Calculated properties

| Crystal | Symmetry | Case | Functional | Remark | Result | measured |
|---|---|---|---|---|---|---|
| MgGe2PbO5 | P3m1 | - | rVV10 | - | volume 15.1 Å³ per atom | - |
| orthorhombic ordered Sn₀.₂₅Ge₀.₂₅Si₀.₅O₂ | Cmm2 | under biaxial strain of +1.6% in the (100) plane | rigid-ion Morse (force field) | - | volume 9.7 Å³ per atom | - |
| tetragonal NbZrCrN₃ | I4mm | under biaxial strain of +1% in the (001) plane | PBE | - | net moment 0.00 μB per atom | - |
| rhombohedral CoNiSi₄ | R-3m | - | PBEsol | - | volume 12.6 Å³ per atom | - |
| Ca3AsCl3 | Pm-3m | - | PBE0@PBE | - | calculated smallest direct gap 3.543 eV | - |
| rhombohedral Al₂S₃ | R-3 | lattice parameters set to Cr₂S₃ values | PW91 | - | calculated smallest direct gap 2.170 eV | unstrained Al2S3 (α, P61): band gap = 4.1 eV (300 K) |
| GaAsS2Se2 | P2/m | - | PBE+D3(BJ) | - | density 5.086 g/cm³; mean distance to the nearest neighbour 2.487 Å; lattice constant a 5.312 Å; lattice constant b 3.566 Å; lattice constant c 6.373 Å; β of the conventional cell 97.43 ° | - |
| trigonal Ga₃PAsSb | P3m1 | lattice parameters set to In₃PAsSb values | PBEsol | - | bulk modulus 19 GPa | - |
| trigonal ZrPd₄Te₅Se₅ | P3m1 | - | rev-vdW-DF2 | - | volume 23.2 Å³ per atom | - |
| monoclinic ordered Ga₀.₂₅Al₀.₇₅N | C2/m | under biaxial strain of -1% in the (001) plane | PBEsol | - | volume 10.0 Å³ per atom | - |
| trigonal InGa₄ScN₆ | P3m1 | - | PBEsol | - | calculated smallest direct gap 1.002 eV | - |
| Mn2RhPd | P4/mmm | - | revPBE | not the ground state | density of states within about 0.2 eV of the Fermi level 0.540 states/eV per atom; mean Fermi velocity 3.780 10⁵ m/s; spin polarisation near the Fermi level 44.31 %; largest spin moment on one atom 3.802 μB | - |